Computed values

Task: estimate the SCAN result for PbGeO3 (Pmmn).
Answer: mean electron effective mass 0.42 electron masses

Q: What does DFT (r2SCAN) give for Ta2Mo9 (C2/m, no. 12)?
A: The lattice constant a is 16.22 Å, the lattice constant b is 3.176 Å, the lattice constant c is 7.110 Å, the density is 11.51 g/cm³, the mean distance to the nearest neighbour is 2.729 Å and the β of the conventional cell is 105.1 °.